First-principles data

Ga2Al2Te5S (Cm); MACE-MPA-0+D3(BJ) (machine-learned potential); shear modulus (Hill average): 15.43 GPa; Young's modulus (Hill average): 39.89 GPa; Poisson's ratio (Hill average): 0.292
Ga2BNSb2 (Imm2); PET-MAD-S 1.6 (machine-learned potential) (remark: doubtful: the cell is unstable against strain in DFT); shear modulus (Hill average): 27.84 GPa; Young's modulus (Hill average): 74.14 GPa; Poisson's ratio (Hill average): 0.331; longitudinal speed of sound in a polycrystal: 4.218 km/s; transverse speed of sound in a polycrystal: 2.118 km/s; elastic Debye temperature: 269.0 K
In2Al2P3Bi (Amm2); PBEsol; shear modulus (Hill average): 29.51 GPa; Young's modulus (Hill average): 76.43 GPa; Poisson's ratio (Hill average): 0.295; longitudinal speed of sound in a polycrystal: 4.605 km/s; transverse speed of sound in a polycrystal: 2.482 km/s; elastic Debye temperature: 280.7 K
InPt2Y2 (Immm); PET-OMat-S (machine-learned potential); shear modulus (Hill average): 32.60 GPa; Young's modulus (Hill average): 88.42 GPa; Poisson's ratio (Hill average): 0.356; longitudinal speed of sound in a polycrystal: 3.791 km/s; transverse speed of sound in a polycrystal: 1.792 km/s; elastic Debye temperature: 213.2 K
Ca3La3As2PS3 (Cm); PET-MAD-S 1.6 (machine-learned potential); shear modulus (Hill average): 37.16 GPa; Young's modulus (Hill average): 91.01 GPa; highest zone-centre vibration of the computed cell: 244.7 cm⁻¹; energy of mixing from CaLaAsS and CaLaPS in the R3m structure: -0.429 meV/atom; Poisson's ratio (Hill average): 0.225; longitudinal speed of sound in a polycrystal: 4.964 km/s
InSe3 (P1); PET-OMat-S+D3(BJ) (machine-learned potential); shear modulus (Hill average): 10.28 GPa; Young's modulus (Hill average): 26.56 GPa; Poisson's ratio (Hill average): 0.292
CrMgTeO6 (P312); SevenNet-l3i5 (machine-learned potential); shear modulus (Hill average): 30.86 GPa; Young's modulus (Hill average): 84.25 GPa; elastic constant C11: 188.7 GPa; elastic constant C12: 129.0 GPa; elastic constant C13: 55.63 GPa; elastic constant C33: 128.5 GPa
potassium metagallate (P63/mmc); LDA; shear modulus (Hill average): 67.62 GPa; Young's modulus (Hill average): 173.2 GPa; elastic constant C11: 238.5 GPa; elastic constant C12: 106.9 GPa; elastic constant C13: 59.69 GPa
Cd4SeO3 (P-43m); PBEsol; shear modulus (Hill average): 12.82 GPa; Young's modulus (Hill average): 36.66 GPa; highest zone-centre vibration of the computed cell: 409.8 cm⁻¹; energy of mixing from CdSe and CdO in the F-43m structure: 69.25 meV/atom; Poisson's ratio (Hill average): 0.429; longitudinal speed of sound in a polycrystal: 4.030 km/s
Ga3PdSr2 (P-6m2); SevenNet-0 (machine-learned potential); shear modulus (Hill average): 10.41 GPa; Young's modulus (Hill average): 28.65 GPa; elastic constant C11: 68.09 GPa; elastic constant C12: 50.76 GPa; elastic constant C13: 24.35 GPa; elastic constant C33: 39.90 GPa
ordered GaP0.2Sb0.8 (Imm2); PBEsol; shear modulus (Hill average): 33.59 GPa; Young's modulus (Hill average): 83.85 GPa; Poisson's ratio (Hill average): 0.248; Vickers hardness (empirical estimate): 5.072 GPa; longitudinal speed of sound in a polycrystal: 4.309 km/s; transverse speed of sound in a polycrystal: 2.494 km/s
PbB2SO2F2 (Cm); rVV10; shear modulus (Hill average): 27.75 GPa; Young's modulus (Hill average): 70.22 GPa; highest zone-centre vibration of the computed cell: 1001 cm⁻¹; Poisson's ratio (Hill average): 0.265